According to r2SCAN+rVV10, orthorhombic NbPdTe5 in Cmcm has a weighted surface energy γ̄ (Wulff shape) of 0.38 J m-2, a surface area fraction of the dominant form on the equilibrium crystal shape of 54 %, a flatness of the Wulff polyhedron of 3.42, an elongation of the equilibrium crystal shape of 1.04, an equilibrium morphology sphericity of 0.73 and a formation energy of a 5 nm nanoparticle of -0.307 eV atom⁻¹.

At the DFT-HSE06 level, monoclinic La4PdO7 in C2/m shows a computed Eg (direct) of 2.57 eV, a ρ_calc of 6.96 g/cc and a signed distance to the hull of all other phases (positive above) of 12 meV/atom.

According to r2SCAN+rVV10, cubic La3BiS3 in P2_13 has a B0 of 60 GPa.

At the DFT-r2SCAN level, monoclinic Ag2HgGeSe2S2 in Pc shows a shallow-donor binding energy in the hydrogenic effective-mass approximation of 6.7 meV, an effective donor Bohr radius aD of 75.1 Å and an ε_static (point-charge screening) of 14.3.